| Compound | Space group | System | lab value | Theory | Remark | Result |
|---|---|---|---|---|---|---|
| GST124 | R$\bar{3}$m | - | - | r²SCAN | - | D(E) averaged from about 0.2 eV below to about 0.2 eV above E$_F$ 0.311 states/eV per atom |
| manganese(II) oxide | I$\bar{4}$m2 | -0.75% biaxial strain parallel to (001) | - | DFT-LDA | doubtful: the average over energy may be far from the value at the Fermi level itself, and can even change the other way | D(E) averaged from about 0.4 eV below to about 0.4 eV above E$_F$ 0.118 states/eV per atom |
| cubic titanium dioxide | Fm$\bar{3}$m | at 6 GPa | TiO2 (rutile, P42/mnm) at ambient pressure: highest zone-centre phonon 826 cm⁻¹ (B2g, highest Raman-active mode) | GGA-PBE | without LO-TO splitting | highest phonon wavenumber at q = 0 (without LO–TO splitting) 581 cm⁻¹ |
| PbHgF$_3$ | R3c | - | - | GGA-PBE | - | E$_f$ -1.76 eV atom⁻¹ |
| MoSSe | P$\bar{6}$m2 | -0.8% biaxial strain parallel to (0001) | - | HSE | - | calculated smallest direct gap 1.365 eV |
| ScTiN$_2$ | Pmmn | - | - | PET-MAD-S 1.6 (machine-learned potential) | - | lowest zone-center optical phonon frequency (negative if imaginary) 214.0 cm⁻¹ |
| TlCuO | Cmme | - | - | r²SCAN | - | calculated band gap 0.00 eV |
| Tl-2201 | I4/mmm | +1.5% biaxial strain parallel to (100) | - | GGA-PBE | doubtful | D(E) averaged from about 0.4 eV below to about 0.4 eV above E$_F$ 0.121 states/eV per atom |
| V12Co8In3C6 | Fm-3m | - | - | GGA-PBE | - | cell volume per atom 11.2 Å3/atom |
| NaLaHf$_2$O$_6$ | Imm2 | - | - | r²SCAN | doubtful | average electron effective mass 0.97 m₀ |
| InScO$_3$ | P3m1 | keeping the LuScO$_3$ lattice | - | GGA-PBEsol | - | mean nearest-neighbor separation 2.146 Å; avg. NN distance at the In site (7 neighbors) 2.290 Å |
| WC-type niobium nitride | P$\bar{6}$m2 | - | - | r²SCAN | - | D(E) averaged from about 0.2 eV below to about 0.2 eV above E$_F$ 0.085 states/eV per atom |
| zinc indium telluride | I$\bar{4}$ | at 1.5 GPa | - | r²SCAN | - | cell volume per atom 32.8 Å3/atom |
| D022 ZrAl3 | I4/mmm | on the lattice of ZrGa3 | - | SCAN | - | D(E) averaged from about 0.2 eV below to about 0.2 eV above E$_F$ 0.294 states/eV per atom |
| VNbSi$_4$ | C2/m | - | - | r²SCAN | - | avg. NN distance at the Nb site (10 neighbors) 2.670 Å |
| KTiSe$_2$ | R3m | -4.5% biaxial strain parallel to (0001) | - | GGA-PBEsol | - | strain component in the direction normal to (0001) 2.974 % |